crystal & space group & theory & average nearest-neighbor distance at the 5-coordinate Nb site [Å] \\
\hline
Sr3Nb2S7 & No. 12 & GGA-PBEsol & 2.384 \\
monoclinic Nb6C5 & - & GGA-PBE & 2.216 \\